Simulation summary

Within GGA-PBEsol, NbN (P6₃mc) (6 GPa) is found to have a DOS near EF (about ±0.2 eV) of 0.286 states/eV per atom and a mean Fermi speed of 3.251 10⁵ m/s.
Within r²SCAN+rVV10, Ba₂FeMoSe₆ (I4/m) (4.5 GPa) is found to have a DOS near EF (about ±0.2 eV) of 0.800 states/eV per atom, a spin polarisation near the Fermi level of 7.02 % and a largest local magnetic moment (spin contribution) of 2.844 Bohr magnetons.